DFT (r2SCAN) run on Cs2CdF4 (space group I4/mmm, #139), on the lattice of Cs2MnF4 finished: polycrystalline shear modulus in the Voigt-Reuss-Hill approximation = 15.94 GPa, polycrystalline Young's modulus (Hill) = 43.86 GPa, elastic stiffness constant C11 = 112.9 GPa, elastic stiffness constant C12 = 39.33 GPa, elastic stiffness constant C13 = 34.93 GPa, elastic stiffness constant C33 = 88.89 GPa